{"compound": "cubic Cu", "space_group": "Fm-3m", "system": "Mo_Cu-H_i pair, 108-site supercell, 1.80 Å apart, sharing 3 host neighbours, H beside 3 Cu", "method": "r2SCAN meta-GGA", "relaxation volume difference ΔΩ_rel (pair minus sum of isolated defects) [Å^3]": 1.5, "maximum host-atom displacement [Å]": 0.16, "q_Bader(Mo) [e]": 0.62, "shortest Mo-Cu interatomic distance [Å]": 2.56, "distance of the molybdenum atom from its nominal lattice position [Å]": 0.05, "q_Bader(H) [e]": -0.33}